Computed values

At the r²SCAN+rVV10 level, Fr2 S8 U3 [C2/m, #12] shows an average Bader charge of Fr of 0.86 e, an average Bader charge of U of 2.17 e and an average Bader charge of S of -1.03 e.
According to r²SCAN+rVV10, ordered Mn2In2Se2.5S2.5 [Cm, #8] has an average Bader charge of Mn of 1.28 e, an average Bader charge of In of 1.15 e, an average Bader charge of Se of -0.80 e and an average Bader charge of S of -1.15 e.
At the r2SCAN meta-GGA level, In1 N2 Sb1 Sc4 [P-6m2, #187] shows an average Bader charge of Sc of 1.59 e, an average Bader charge of In of -1.17 e, an average Bader charge of Sb of -1.08 e and an average Bader charge of N of -2.04 e.
At the r2SCAN meta-GGA level, SrRh2Al3 [Cmcm] shows an average Bader charge of Sr of 1.34 e, an average Bader charge of Rh of -2.72 e and an average Bader charge of Al of 1.37 e.